Within HSE, aluminum titanium oxide (Al₄TiO₈) (R3̄m) is found to have a formation energy of -2.90 eV per atom.